First-principles data

Calculations on a Si dangling bond (backed by two Si and one Ge, a centre of the Pb family) with added S near the interface of SiO2 on Si0.75Ge0.25(001) strained to Si (0.9 Å into the Si0.75Ge0.25 from interface 1) with HISS (remark: one site in one model; the site was built around H, so may be tight; a lower structure may be missing; not checked against measurements) yield a passivation reaction energy (negative if exothermic) exchanging atoms with orthorhombic S8 (Fermi level at mid-gap of Si0.75Ge0.25) of -0.74 eV and a passivation reaction energy (negative if exothermic) from H2S, releasing H2 (Fermi level at mid-gap of Si0.75Ge0.25) of -0.25 eV.
With r2SCAN, we obtain for S-decorated O vacancy near the interface of amorphous Al$_2$O$_3$ on amorphous SiO$_2$ (0.6 Å into the a-Al$_2$O$_3$ from interface 1) (remark: one site in one model; not checked against measurements) a ΔE$_{pass}$ vs. orthorhombic S$_8$ (exothermic < 0), E$_F$ at midgap of a-Al$_2$O$_3$ of -1.42 eV and a passivation reaction energy (negative if exothermic) from H$_2$S, releasing H$_2$, Fermi level at mid-gap of amorphous Al$_2$O$_3$ of -1.14 eV.